First-principles data

Within PBEsol, HfZrCN (R3m, rhombohedral) (under biaxial strain of -2.4% in the (10-10) plane) is found to have a density of states within about 0.2 eV of the Fermi level of 0.240 states/eV per atom, a mean Fermi velocity of 8.558 10⁵ m/s, an energy relative to the unstrained cell of 25.72 meV/atom and a mean in-plane stress, positive in tension of -14.66 GPa.
Within PBE, NbHf2MoC4 (Cmm2, orthorhombic) is found to have a density of states within about 0.2 eV of the Fermi level of 0.729 states/eV per atom.
Within PBEsol, delta-HfN (at p = 6 GPa) is found to have a density of states within about 0.2 eV of the Fermi level of 0.293 states/eV per atom and a mean Fermi velocity of 11.21 10⁵ m/s.
Ag3Sn (P-6m2, hexagonal) was studied in r2SCAN, where its density of states within about 0.2 eV of the Fermi level equals 0.261 states/eV per atom and its mean Fermi velocity equals 12.95 10⁵ m/s.
ordered Cs0.25K0.75 (Fm-3m, cubic) was studied in r2SCAN, where its density of states within about 0.2 eV of the Fermi level equals 0.877 states/eV per atom.
KYIn2Bi2 (Pmm2) (at 3 GPa) was studied in LDA, where its density of states within about 0.2 eV of the Fermi level equals 0.398 states/eV per atom.
Within LDA, BaSrRu2O6 (Amm2, orthorhombic) ((010) biaxial strain, ε∥ = +1%, ε⊥ = 0) is found to have a density of states within about 0.2 eV of the Fermi level of 0.621 states/eV per atom.
Within LAK, HfNiGe2 (Pmn2_1, orthorhombic) (uniaxial strain ∥ [001]: +2.4%) is found to have a density of states within about 0.2 eV of the Fermi level of 0.375 states/eV per atom.